Computed values

We ran r²SCAN on the (130) surface of Sc4ZrAu5 in P4/m and found that its work function Φ is 3.69 eV.
We ran GGA-PBEsol on a (103)-oriented intermetallic Sc2Ti2ReIn surface in P4/mmm, #123 and found that its work function Φ is 4.14 eV.